First-principles data

Q: What does harmonic transition-state theory on optB88-vdW//rev-vdW-DF2 give for the splitting of surface-bound SiBrI<sub>2</sub> into surface-bound SiBrI and one iodine adatom on the silicon/titanium-terminated (131) face of C54 TiSi<sub>2</sub> (a-axis shortest, c-axis longest) (remark: the same calculation in rev-vdW-DF2 missed its lab check on barriers; a bond is so stretched that an adsorbate may be little more than its pieces)?
A: The log10 of the reverse rate constant in s⁻¹ at 300 °C, per site at unit coverages is 2.5.

Task: estimate the harmonic transition-state theory on optB88-vdW//rev-vdW-DF2 result for Mo(OH)F<sub>4</sub>* + H* -> MoF<sub>4</sub>* + H<sub>2</sub>O* on Mo (110) (remark: the same calculation in rev-vdW-DF2 missed its lab check on barriers; a lower path, on which other bonds change too, may exist; a lower minimum than the products' lies just after the saddle).
Answer: log10 of the reverse rate constant in s⁻¹ at 300 °C, per site at unit coverages 4.9

Task: estimate the harmonic transition-state theory on rev-vdW-DF2 result for the reaction AlI* + H* → Al* + HI* on Al-terminated Al3Ta(110) (remark: this method missed its lab check on barriers; probably too high; only an estimate, as no saddle converged).
Answer: log10 of the reverse rate constant in s⁻¹ at 300 °C, per site at unit coverages 13.1

Q: What does harmonic transition-state theory on RPBE//rev-vdW-DF2 give for conversion of the ring species cyclo[CH<sub>2</sub>CH<sub>2</sub>CH<sub>2</sub>CH<sub>2</sub>CH<sub>2</sub>]* to cyclo[CH<sub>2</sub>CH<sub>2</sub>CH<sub>2</sub>CH<sub>2</sub>CH]* with release of H* onto Ru(0001)?
A: The log10 of the reverse rate constant in s⁻¹ at 300 °C, per site at unit coverages is 8.9 and the reactive sticking coefficient at 300 °C (log10) is -13.1.

Task: estimate the harmonic transition-state theory on RPBE//rev-vdW-DF2 result for the reaction RhO(EtCp)* → RhO* + (EtCp)* on Rh(211) (remark: the saddle has no imaginary mode on a rigid slab; the barrier may be far too high, as the path may not begin at the reactant's lowest pose).
Answer: log10 of the reverse rate constant in s⁻¹ at 300 °C, per site at unit coverages 8.8

Q: What does harmonic transition-state theory on optB88-vdW//rev-vdW-DF2 give for the surface reaction CCN_ads → CN_ads + C<sub>ads</sub> on Si-terminated WSi<sub>2</sub>(112) in the tetragonal phase (remark: the same calculation in rev-vdW-DF2 missed its lab check on barriers; the surface itself rearranges)?
A: The log10 of the reverse rate constant in s⁻¹ at 300 °C, per site at unit coverages is 4.6.

Task: estimate the harmonic transition-state theory on rev-vdW-DF2 result for the reaction Mo((CH3)3CN)(N(CH3)2)* → Mo(N(CH3)2)* + (CH3)3CN* on Mo/N-terminated β-Mo2N(001) (remark: this method missed its lab check on barriers; a much lower path may exist; an earlier saddle may be higher).
Answer: log10 of the reverse rate constant in s⁻¹ at 300 °C, per site at unit coverages 7.4

Q: What does harmonic transition-state theory on optB88-vdW//rev-vdW-DF2 give for dissociation of adsorbed SiFN(CH<sub>3</sub>)<sub>2</sub> into SiN(CH<sub>3</sub>)<sub>2</sub>* and F* on Si-terminated t-MoSi<sub>2</sub>(112) (tetragonal) (remark: the same calculation in rev-vdW-DF2 missed its lab check on barriers)?
A: The log10 of the reverse rate constant in s⁻¹ at 300 °C, per site at unit coverages is 5.0.

Q: What does harmonic transition-state theory on optB88-vdW//rev-vdW-DF2 give for the reaction CH<sub>3</sub>O(a) → CH<sub>3</sub>(a) + O(a) on Al-terminated γ-TiAl(110) (remark: the same calculation in rev-vdW-DF2 missed its lab check on barriers; the program warned about an electronic state; a lower minimum than the products' lies just after the saddle)?
A: The log10 of the reverse rate constant in s⁻¹ at 300 °C, per site at unit coverages is -7.8.

Task: estimate the harmonic transition-state theory on r2SCAN+rVV10//rev-vdW-DF2 result for dissociation of adsorbed HCO into CH* and O* on Si-terminated TaSi<sub>2</sub>(10-12) (remark: the same calculation in rev-vdW-DF2 missed its lab check on barriers; the surface itself rearranges).
Answer: log10 of the reverse rate constant in s⁻¹ at 300 °C, per site at unit coverages -7.0